Simulation summary

wurtzite GaN (P63mc), Ge on N's site, charge 0, spin 1/2, about C1 symmetry, nucleus: Ga with 4 N at 1.92 to 1.95 Å, 5.01 Å from the atom with the most spin by DD-PBE0 on HSE06 geometries => e²qQ/h for ⁶⁹Ga -7.42 MHz, spin density integrated over the atom's Voronoi cell 0.006 electrons
β-gallia, C dopant on an O site (C_O), charge +3, spin 1/2, on the O site with 3 Ga at a mean 1.91 Å, about C1 symmetry, nucleus: Ga with 5 O at 1.90 to 2.01 Å, 3.41 Å from the atom with the most spin by DD-PBE0 on HSE06 geometries (remark: this charge is never the stable one) => e²qQ/h for ⁶⁹Ga 31.2 MHz, spin density integrated over the atom's Voronoi cell 0.005 electrons